First-principles data

the short-circuited Rh/o-Hf0.5Zr0.5O2/Rh heterostructure (polar Pca2_1 phase, all layers (111)-oriented) (4 cation planes thick, ordered alloy, fcc Rh strained to fit the film, abrupt single-domain model, polarization counted from cubic fluorite, at the interface that the polarization points away from) was studied in r²SCAN+rVV10 (remark: not checked against measurements), where its areal density of contacts from the film's Hf to the electrode's Rh equals 15.5 per nm², its shortest length of contacts from the film's Hf to the electrode's Rh equals 2.94 Å and its mean length of contacts from the film's Hf to the electrode's Rh equals 3.39 Å.